dangling bond of O3≡Si• type near the Si(111)/SiO₂ interface, 4.8 Å into the amorphous SiO2 from interface 2, total charge 0, reaction: Si• + H2 → Si-H + H by DFT-HSE06 (remark: one path at one site in one model; this method missed its lab check) -> energy of the initial state relative to the neutral dangling bond alone and H2 in the gas 0.18 eV, energy of the transition state relative to the neutral dangling bond alone and H2 in the gas 0.54 eV, energy of the final state relative to the neutral dangling bond alone and H2 in the gas 0.31 eV, reaction energy from separated reactants to separated products 0.26 eV
W (110), bare, reaction SiH3(NSi2H6) → SiH2(NSi2H6)* + H* at a full inhibitor layer of aniline (bound by aniline → C6H6N* + ½ H2; 2.0 per nm²), 1.48 nm² surface unit cell by rev-vdW-DF2//r2SCAN+rVV10 (remark: not checked against measurements; from a constrained structure, not a true saddle) -> transition-state energy (relative to the separated reactants) -3.51 eV, shift of the transition-state energy by the inhibitor (inhibited less uninhibited surface, each at its best site) 2.48 eV